crystal  system  method  remark  core-level W 4f7/2 binding energy (from the Fermi level, calibrated to one measured line) [eV]  core-level W 4f7/2 binding-energy shift (relative to the substrate's own line) [eV]  initial-state part of the W 4f7/2 shift (relative to the substrate's own line) [eV]  final-state (screening) part of the W 4f7/2 shift (relative to the substrate's own line) [eV]
bare (110)-oriented tungsten surface  surface W atom (bonded to 10 W, and to I of the adsorbate; level with the adsorbate-free surface's top heavy atom; one of 3 alike) beside reacted EtI (split into C2H5 (on W) and I (on W)), surface coverage 0.88 nm⁻²  r2SCAN ΔSCF on r2SCAN+rVV10 geometries  its lab check passed, but had no case like this; other products may be lower  31.17  -0.22  -0.02  -0.20